formula; system; theory; Wiberg bond index of the W–O bond to the leaving group; IAO charge on the central W atom [e]; IAO partial charge of the leaving oxygen atom [e]
the first intermediate in the aqueous cleavage of the W-O bond of WO2(OH)-OWO2OH (a cluster model of WO3) by H2SO4; "3 further explicit waters, etchant at 1 mol/L, its parts already together, a path on which the metal first binds the new group; at this point: with the bond whole and a new group other than water on the metal"; ωB97M-V/SMD//B3LYP-D4; 0.73; 2.05; -0.79
the first intermediate in the aqueous cleavage of the W-O bond of WO2(OH)-OWO2OH (a cluster model of WO3) by H2O2 (keeping its O-O bond); "3 further explicit waters, etchant at 1 mol/L, a path on which the metal first binds the new group; at this point: with the bond whole and a new group other than water on the metal"; ωB97M-V/SMD//B3LYP-D4; 0.61; 2.05; -0.80